{"compound": "zinc-blende ZnS", "space_group": "F-43m", "system": "Ge on Zn's site, net spin 0 μB at charge +2 and 1 μB at charge +1", "method": "r2SCAN + one-dimensional multiphonon theory with HSE06 coupling", "remark": "other routes probably dominate; depends on where the coupling is taken; such values missed their lab check badly, and real capture can be far faster", "hole capture cross-section σp at 300 K via direct multiphonon emission, defect charge q = +1 before capture [cm²]": 1e-20}
{"compound": "α-cristobalite SiO2(101) surface with a single-silanol density of 4.9 nm⁻²", "system": "reaction O-SiMe3* + Zr(NMe2)4 → O-Zr(NMe2)3* + SiMe3(NMe2) (inhibitor's displacement; following O-H* + SiMe3(NMe2) → O-SiMe3* + HNMe2; the grafted Si is bonded to one O of the surface), lateral cell area of 1.63 nm²", "method": "ωB97M-V//r2SCAN+rVV10", "remark": "not checked against measurements; a barrierless path may exist; other bonds change too; the saddle may be that of another motion", "activation energy of the reverse reaction starting from the adsorbed products [eV]": 2.21}
{"compound": "F⁻-induced Ga–N bond scission in the GaN model cluster Ga(NH2)2(NH3)-NHGa(NH2)2(NH3) in water", "system": "microsolvated by 3 extra waters, 1 mol/L etchant, metal binds the entering ligand first", "method": "ωB97M-V/C-PCM//B3LYP-D4", "remark": "this method missed its lab check; includes the metal's uptake of water; the metal may hold too few waters; forms with a further bridge, which can be much lower, were left out", "ΔG of the reactant complex vs. separated reactants (25 °C) [kJ/mol]": -24.1, "Gibbs free energy change at 25 °C from the separated reactants to transition state 1 (Ga-F bond-forming step) [kJ/mol]": 13.9, "intermediate free energy referenced to the free reactants (bond not yet broken, entering group other than water bonded to the metal, 25 °C) [kJ/mol]": 8.7, "G_rel(TS2) at 25 °C (Ga–N bond rupture, isolated reactants = 0) [kJ/mol]": 29.2, "Gibbs free energy of the product complex relative to the separated reactants at 25 °C [kJ/mol]": -0.2}
{"compound": "bare amorphous Al2O3 substrate", "system": "F atom (bonded to Al of the surface) of reacted CF2 (split into CF (on Al and O) and F (on Al)), adsorbed at a surface density of 0.90 × 10¹⁴ per cm²", "method": "r2SCAN ΔSCF on r2SCAN+rVV10 geometries", "remark": "not checked against measurements; one small patch, and a learned potential made the glass; other products may be lower", "EB(F 1s) − EB(F 1s, F bonded to C in CF2 gas) [eV]": -5.24, "F 1s BE shift, initial-state part (reference: F bonded to C in gas-phase CF2) [eV]": -4.08, "electronic relaxation part of the fluorine 1s XPS shift, referenced to F attached to C in CF2 vapour [eV]": -1.16}
{"compound": "ZrB2", "space_group": "P6/mmm", "system": "C trapped at a vacancy of Zr", "method": "r2SCAN+rVV10 on rescaled r2SCAN geometries", "remark": "not checked against measurements", "log10 of the vacancy concentration per host atom required to trap 50% of the C at 100 °C": -18.1, "log10 of the vacancy concentration per host atom required to trap 50% of the C at 400 °C": -10.7, "log10 of the vacancy concentration per host atom required to trap 50% of the C at 800 °C": -7.3}
{"compound": "clean (0001) surface of β-Si3N4", "system": "As atom (bonded to 3 H, and to Si of the surface) of intact adsorbed AsH3, adsorbed at a surface density of 0.67 × 10¹⁴ per cm²", "method": "HSE06 ΔSCF on r2SCAN+rVV10 geometries", "remark": "not checked against measurements; the surface is metastable, as it has a lower form; at best metastable, as a reacted form is lower", "As 3d5/2 binding energy shift relative to As bonded to 3 H in gas-phase AsH3 [eV]": 0.37}
{"compound": "cubic La2O3", "system": "interstitial palladium atom (Pd_i)", "method": "HSE06 hybrid DFT", "remark": "a further charge may be stable; a lower state may be missing; this method missed its lab check", "most positive stable charge [e]": 4}
{"compound": "cluster of 5 Ti atoms on the clean (100) surface of distorted cubic TaN", "system": "best structure from the search, no reaction with the substrate", "method": "r2SCAN+rVV10", "remark": "this method missed its lab check; the intact adatom is only metastable; a larger cell may hold a lower, longer shape; rests on an intact structure that is metastable against reacting with the surface; the slab's magnetism may be an artefact; a soft, vacancy-free slab, unlike the real crystal", "average adatom–adatom binding energy per atom of the cluster, isolated-adatom reference (positive = attractive) [eV]": 0.89, "adatom detachment energy (one atom, final state an isolated adatom) [eV]": 0.98}
{"compound": "4H-SiC", "space_group": "P63mc, no. 186", "system": "scandium–magnesium defect pair (ScSi–MgSi), 4H polytype, charge 0, spin 3/2, on the hexagonal site of Si and the quasi-cubic site of Si, about Cs symmetry, nucleus: Si with 4 C at 1.82 to 1.89 Å, 1.82 Å from the atom with the most spin, mean of 2 alike", "method": "PBEsol on HSE06 geometries", "remark": "the ground state is unsure; the isotropic part lacks core polarization", "Fermi-contact hyperfine coupling a for silicon-29 [MHz]": 6.55, "silicon-29 dipolar hyperfine coupling constant (A∥ − A_iso)/2 [MHz]": 0.06}
{"compound": "N(CH3)2(ads) → CH3NCH2(ads) + H(ads) on θ-CuAl2(001) (Al termination, O precoverage 13.7 nm⁻²)", "system": "lateral cell area: 1.46 nm²", "method": "harmonic transition-state theory on rev-vdW-DF2", "remark": "this method missed its lab check on clean surfaces' barriers; the surface itself rearranges; the layer rearranges into a lower form than its reference; the layer has a lower arrangement that the search missed; the barrier may be too high, as the path starts above the reactants' lowest state; counts from the reactant's rearranged layer; the top may be too high, as its layer is in a higher form than the reactant's; may include a further rebuilding of the surface", "log10 k_fwd (s⁻¹) at 200 °C": -7.2, "log10 k_fwd (s⁻¹) at 300 °C": -3.6, "log10 k_fwd (s⁻¹) at 400 °C": -1.1}
{"compound": "•N≡Ga2Al dangling bond with an added F, near the interface of Si3N4 on polar-face Al0.25Ga0.75N", "system": "1.0 Å into the Al0.25Ga0.75N from its (000-1) nitrogen-face interface with Si3N4 (interface 2)", "method": "HSE06 hybrid DFT", "remark": "one site in one model; the passivant doesn't stay bonded at the defect; the defect moves or rebonds away from this site; its depth differs with its charge", "net spin moment of the cell at charge -1 [Bohr magnetons]": 1, "length of the shortest bond formed by the F atom, with Si, charge state -1 [Å]": 1.663, "IAO atomic charge of F for the defect in charge state -1 [e]": -0.55, "max. Hirshfeld spin per atom (N, q = -1) [Bohr magnetons]": 0.64}
{"compound": "Co(acac)3 adsorbed on Co/Si-terminated CoSi(100) precovered with 14.1 Si per nm²", "system": "1.56 nm² cell, acac: acetylacetonate", "method": "rev-vdW-DF2", "remark": "the surface itself rearranges", "net Bader charge of the adsorbate [e]": -1.65, "adsorption-induced work function shift Δφ [eV]": -0.90, "harmonic ν_max of the adsorbate [1/cm]": 3102}
{"compound": "[Au(C2H2N3)2]⁻ anion in water", "system": "linear, singlet, ligand bound by 2 ring N; ligand, in any protonation state: 1,2,4-triazole", "method": "B3LYP-D4/C-PCM with 12 explicit outer waters", "dav(Au–N_ring) [Å]": 2.025, "H-bond count with outer waters (solute as donor)": 0.00, "number of hydrogen bonds accepted from outer-sphere water molecules": 6}
{"compound": "mixed H/Br-terminated Ge(100)-(2×1), made from the one-H-per-dimer-atom surface by replacing 1.6 H per nm² with Br", "system": "removal of one surface atom as GeBr2(g), A = 1.28 nm² per surface cell", "method": "r2SCAN+rVV10", "remark": "not checked against measurements; an upper bound", "energy cost of removal at the easiest site found, with any ligands abstracted from the surface [eV]": 4.76}
{"compound": "adsorbed C2H6 → adsorbed C2H5 + adsorbed H on η2-CuAl(001) with Al/Cu termination, lattice axes labelled so that b < c < a", "method": "RPBE//rev-vdW-DF2", "remark": "the reactant is unbound in this method, so this means little", "activation energy (Ea) relative to the adsorbed reactant state [eV]": 1.57}
{"compound": "amorphous indium gallium zinc oxide with an atomic ratio of In:Ga:Zn = 5:1:6", "system": "O atom (bonded to 1 In and 3 Zn; 3.03 Å from the defect) at an O vacancy holding two H (charge +2; as one H on metal and a hydroxyl; the missing O was bonded to 4 Zn; nearest metals Zn at 1.9 Å, Zn at 1.9 Å, Zn at 2.0 Å, Zn at 2.0 Å and Ga at 3.6 Å)", "method": "HSE06 on r2SCAN geometries", "remark": "such values missed their lab check; a learned potential made the glass", "¹⁷O C_Q [MHz]": 1.90}
{"compound": "the gas-phase protolysis Ru(C2H5)Cp(CO)2 + HBr → Ru(C2H5)Br(CO)2 + CpH", "method": "ωB97M-V//ωB97X-D3(BJ)", "remark": "this method missed its lab check on activation energies", "singlet TS enthalpy relative to isolated reactants (T = 298 K) [kJ/mol]": 119.8}
{"compound": "HfO2", "space_group": "Pca21", "system": "Si on Hf's site next to Zr on Hf's site, charge -1, spin 1/2, about C1 symmetry, nucleus: O with 1 Zr at 2.08 Å and 2 Hf at 2.08 to 2.19 Å, 2.56 Å from the atom with the most spin", "method": "HSE06 hybrid DFT", "remark": "the electron may be partly the host's own", "isotropic ¹⁷O HFCC [MHz]": -25.0, "¹⁷O dipolar hyperfine coupling T (A∥ = a_iso + 2T) [MHz]": -3.45, "eQV_zz/h at the ¹⁷O nucleus [MHz]": 1.48, "EFG asymmetry parameter η": 0.81, "net spin within the atom's Voronoi cell [electrons]": 0.035, "l = 0 projected spin population in the atom's PAW sphere [electrons]": 0.003}
{"compound": "LiNbO3-type LiTaO3", "system": "beryllium at the lithium position (BeLi)", "method": "DD-RSH-CAM", "remark": "this method missed its lab check on levels", "PL FWHM (300 K, hole capture, initial charge 0) [eV]": 0.67}
{"compound": "rutile TiO2", "space_group": "P42/mnm", "system": "Pt on Ti's site, net spin 1 μB at charge -1 and 0 μB at charge -2", "method": "HSE06 hybrid DFT", "remark": "the spin is unsure; depends on the cell's size; such values missed their lab check", "relaxation energy in charge state -1, from the equilibrium geometry of charge state -2 [eV]": 0.44, "Huang–Rhys factor in charge state -1, starting from the geometry of charge state -2": 7.4, "effective harmonic phonon energy of the q = -1 potential energy curve in the -1/-2 configuration coordinate diagram [meV]": 39, "relaxation energy in charge state -2, from the equilibrium geometry of charge state -1 [eV]": 0.40, "Huang–Rhys factor in charge state -2, starting from the geometry of charge state -1": 6.6, "effective harmonic phonon energy of the q = -2 potential energy curve in the -1/-2 configuration coordinate diagram [meV]": 37}
{"compound": "As vacancy near the interface of In0.5Al0.5As strained in-plane to the In0.5Ga0.5As(001) lattice", "system": "depth in In0.5Al0.5As = 8.1 Å relative to interface 2, first-shell neighbours 2×Al, 2×In", "method": "HSE06 hybrid DFT", "remark": "one site in one model; one charge is only metastable; the defect moves or rebonds away from this site; includes a wider rearrangement of the stack; not converged with the cell's size; this method missed its lab check", "ET,vert(-2→-3) − EV(In0.5Ga0.5As) [eV]": 1.36, "relaxation energy after the vertical transition from charge -2 to -3 [eV]": 0.26, "ET,vert(-3→-2) − EV(In0.5Ga0.5As) [eV]": 0.84, "relaxation energy after the vertical transition from charge -3 to -2 [eV]": 0.26, "configuration coordinate displacement ΔQ for the -2/-3 transition [amu^½ Å]": 6.1}
{"compound": "dissociation of adsorbed CH3CH2OH into adsorbed CH3CH2O and H on O-precovered Mo(110) (10.7 O atoms per nm²)", "system": "lateral cell area: 1.12 nm²", "method": "r2SCAN+rVV10//rev-vdW-DF2", "remark": "the same calculation in rev-vdW-DF2 missed its lab check on clean surfaces' barriers; the layer has a lower arrangement that the search missed; any barrier to entering the layer is left out", "transition-state energy relative to the gas-phase reactant [eV]": -0.57}
{"compound": "rock-salt MgO", "system": "vacancy–scandium defect pair (VMg–ScMg), ground-state structure at each charge state q", "method": "HSE06 hybrid DFT", "remark": "not checked against measurements", "trap level Et − Ev (0/+) [eV]": 0.39, "pressure coefficient of the energy separation from the VBM up to the (+1/0) level [meV/GPa]": -3, "pressure coefficient of EC − ε(+1/0) [meV/GPa]": 68}
{"compound": "H-terminated Si(110) (apart from the reaction site)", "system": "band of the rock of GeH3 bonded to Ge (mixed with the motion of the slab's own bonds; one mode per cell) at the reacting site after the step Ge2H6(g) → Ge2H5* + H* (at two bonded surface atoms (bare Si and bare Si)), A_cell = 1.3 nm²", "method": "r2SCAN+rVV10", "remark": "the product may have lower forms", "harmonic vibrational wavenumber ν̃ [1/cm]": 449}